When the reaction of H₃PO₄ with GeF₃–OGe(OH)₃ (model compound for GeO₂) that cleaves the Ge–O linkage in aqueous solution (with 3 extra explicit water molecules and 1 M etchant, via an associative route) is calculated with r2SCAN-D4/SMD//B3LYP-D4 (remark: this method missed its lab check; the change with temperature is unreliable), the log10 of the Eyring rate per bond in s⁻¹ (80 °C, 1 mol/L of etchant) is 6.0 and the log10 of the Eyring rate per bond in s⁻¹ (160 °C, 1 mol/L of etchant) is 7.2. We ran rev-vdW-DF2//r2SCAN+rVV10 on the reaction H* + H* → H2(g) (recombinative desorption) at two bonded surface atoms (Si-H and Ge-H) on H-terminated Si(110) (1.25 nm² supercell) (remark: not checked against measurements; other bonds change too; the surface rearranged as it relaxed) and found that its reaction energy (to the separated products) is 1.52 eV, its reaction energy (to the adsorbed products, before desorption) is 1.46 eV and its desorption energy of the gaseous product is 0.06 eV.